- TiNbSi4 [Amm2], -1.5% biaxial strain in the (001) plane: DFT-PBE DOS near E_F (about ±0.2 eV) 0.445 states/eV per atom, energy difference ΔE with respect to the unstrained lattice 7.577 meV per atom, ⟨σ_∥⟩ (tension positive) -5.474 GPa
- HfTi₂NbN₄ [P2/m, no. 10]: DFT-PBE a 5.350 Å, lattice constant b 3.087 Å, cell parameter along the c axis 5.360 Å, volumetric mass density 8.413 g/cm^3, mean NN distance 2.166 Å, conventional-cell β 109.4 deg
- AlLuO₃ [P2₁/m, no. 11]: DFT-PBEsol average of the 6 shortest interatomic distances from the Al site 1.977 Å
- Ge2PBr, sheet, +1% biaxial strain in its plane: DFT (LDA) electron affinity 4.69 eV
- SnGe₇ [R3, no. 146], (0001) biaxial strain, ε = +1.2%: PET-MAD-S 1.6 (machine-learned potential) V/N 22.6 Å³ per atom
- HfMo₂N₃ [P3̄m1, no. 164]: SevenNet-l3i5 (machine-learned potential) Debye temperature Θ_D from the average sound velocity 461.1 K
- TeMoO6 [Amm2]: revTPSS (remark: doubtful) DOS near E_F (about ±0.2 eV) 0.090 states/eV per atom
- Ag₃Cd [Pnnm, no. 58], (100) biaxial strain, ε = -1%: DFT-PBE V/N 18.6 Å³ per atom
- SnGeSi₁₀ [Cm, no. 8], (100) biaxial strain, ε = -1%: DFT-PBE hole eff. mass (directional harmonic avg.) 0.201 m0, energy difference ΔE with respect to the unstrained lattice 2.794 meV per atom, ⟨σ_∥⟩ (tension positive) -2.003 GPa
- CdZrO₂Se [P4/mmm, no. 123]: DFT-PBEsol volumetric mass density 5.794 g/cm^3, mean NN distance 2.331 Å, a 4.013 Å, cell parameter along the c axis 5.598 Å, average of the 4 shortest interatomic distances from the Zr site 2.007 Å
- ReNiBi [F-43m]: MACE-MPA-0 (machine-learned potential) bulk modulus K 124 GPa
- HfVS3Se, sheet: DFT-HSE06 total magnetic moment per atom 0.19 μ_B/atom
- AgRu₃ [Pm3̄m, no. 221]: DFT (LDA) (remark: doubtful) formation energy 0.64 eV/atom
- Mo4Ag [Fmmm], +3% uniaxial strain along [010]: PET-MAD-S 1.6 (machine-learned potential) V/N 16.3 Å³ per atom
- SnGe₂Sb₂Te₆ [R3m, no. 160]: rSCAN (remark: doubtful: it includes the strain energy of another functional's geometry) formation energy -0.09 eV/atom
- Hf₃Ti₃C₄ [P3m1, no. 156]: DFT-PBEsol V/N 13.5 Å³ per atom